Computed values

parallel-stacked bilayer WS₂ in AbA BcB registry, biaxial strain ε = -4%, site order: bottom to top, uppercase = anion; optB86b-vdW (remark: not checked against measurements; sensitive to the choice of valence shells); interlayer spacing between the facing atomic planes: 3.124 Å
2 QL α-In₂Se₃ film (AbBcA BaCcB from bottom to top, four-coordinate sides on the outside), vertical pressure P_z = 8 GPa, site labels in bottom-up order, uppercase anions; r2SCAN+rVV10 (remark: not checked against measurements; a layer's own planes slip at some shifts, so it may keep its form only by symmetry; the stacking is a saddle in r2SCAN+rVV10 once the layers' own planes may shear); interlayer spacing between the facing atomic planes: 2.391 Å; electrostatic potential step (vacuum above minus below): 63.9 mV; interlayer shear mode of rigid layers: 27.3 cm-1; interlayer breathing mode of rigid layers: 46.9 cm-1; mean electrostatic potential at the upper layer's atoms minus the lower's: 62.1 mV; electron transfer from the lower layer to the upper: -3.04 ×10¹² cm⁻²